DFT results

Calculations on the gas-phase dissociation Ga(iPr)3 → Ga(iPr)2 + iPr with PBE0-D3(BJ)//ωB97X-D3(BJ) (remark: not checked against measurements) yield a BDE(0 K) of 2.60 eV.

With B2GP-PLYP-D3(BJ)//ωB97X-D3(BJ), we obtain for the gas-phase dissociation MoO(Me-amd)2 → MoO(Me-amd) + Me-amd (Me-amd: N,N'-dimethylacetamidinato) (remark: not checked against measurements) a BDE(0 K) of 4.95 eV.

Calculations on an In atom (neighbours O at 2.13, 2.14, 2.30, 2.33 and 2.35 Å; nearest metal Zn at 2.92 Å; 2.11 Å from the defect) with the most spin in its sphere at an O vacancy (charge +1; the missing O was bonded to 2 In and 2 Zn; nearest metals Zn at 2.0 Å, In at 2.1 Å, In at 2.3 Å, Zn at 2.4 Å and In at 3.2 Å) in amorphous indium gallium zinc oxide with an atomic ratio of In:Ga:Zn = 1:1:2 with HSE06 on r²SCAN geometries (remark: a learned potential made the glass; this form is never the stable one in HSE06) yield a s-like net spin within the atom's PAW radius of 0.091 electrons, a l = 1 projected spin population in the atom's PAW augmentation sphere of 0.049 electrons and a d component of the site-projected spin magnetisation (PAW sphere) of 0.005 electrons.

With optB88-vdW//rev-vdW-DF2, we obtain for CHCHCH on Si-terminated NiSi$_2$(111) (remark: the same calculation in rev-vdW-DF2 missed its lab check) an E$_{form}$ using CH$_4$ gas and H$_2$ gas as references of 3.26 eV.

Calculations on gaseous GeMeBr3 (name: tribromo(methyl)germane) with binary-encounter-Bethe (BEB) theory on Hartree-Fock orbitals with an ωB97M-V threshold (remark: not checked against measurements) yield a peak total electron-impact ionisation cross-section of 17.1 Å² and a position of the maximum in the electron ionisation cross-section of 64 eV.

Calculations on LuGe2 in Cmcm with r²SCAN+SOC (remark: not checked against measurements) yield a Sharvin conductance per unit area through the (001) plane of 0.713 ×10¹⁵ S/m², a Sharvin conductance per unit area through the (100) plane of 0.607 ×10¹⁵ S/m², a Sharvin conductance per unit area through the (010) plane of 0.385 ×10¹⁵ S/m², a Sharvin conductance per unit area through the (110) plane of 0.600 ×10¹⁵ S/m², a Sharvin conductance per unit area through the (101) plane of 0.637 ×10¹⁵ S/m² and a Sharvin conductance per unit area through the (011) plane of 0.702 ×10¹⁵ S/m².

Calculations on the recoil ejection of F from the surface of initially clean asymmetric-dimer Si(100)-p(2×2) with F added to a coverage of 10.2 × 10¹⁴ atoms/cm² (1.18 nm² slab at 0 K, outermost F with 1 bond to substrate Si, launched at 6.874 eV along the outward normal, single run) with r²SCAN molecular dynamics yield a normal kinetic energy of the F atom at 6.77 fs of 5.12 eV, a normal kinetic energy of the F atom at 15.04 fs of 3.12 eV, a normal kinetic energy of the F atom at 25.81 fs of 1.76 eV, a normal kinetic energy of the F atom at 37.34 fs of 1.13 eV and a normal kinetic energy of the F atom at 54.46 fs of 0.77 eV.

Calculations on an O atom (bonded to 1 In and 2 Zn at 1.88 to 2.14 Å) in low-density a-InGaZnO$_4$ model with ρ = 4.75 g·cm⁻³ (defect-free, melt-quenched sample 1) with r²SCAN (remark: such values missed their lab check; a learned potential made the glass; the sign means little, as η is near 1) yield an electric quadrupole coupling constant C_Q of the O-17 nucleus of -3.29 MHz and an EFG tensor asymmetry of 0.91.